Simulation summary

Q: What does AM05 give for AsBiGaIn [P3m1, no. 156] (on the lattice of InGaPBi) (remark: without LO-TO splitting)?
A: The maximum zone-center phonon frequency (no LO-TO splitting) is 251 cm^-1.

Task: estimate the HISS result for AlLa2Pt2 [Immm, no. 71] (remark: without LO-TO splitting).
Answer: maximum zone-center phonon frequency (no LO-TO splitting) 272 cm^-1

Task: estimate the PET-OMat-S (machine-learned potential) result for AuCl4Li3 [R3m, no. 160] (remark: without LO-TO splitting).
Answer: maximum zone-center phonon frequency (no LO-TO splitting) 412 cm^-1

Q: What does DFT (r2SCAN) give for Mg4TaNbN6 [C2] (remark: without LO-TO splitting)?
A: The maximum zone-center phonon frequency (no LO-TO splitting) is 724 cm^-1.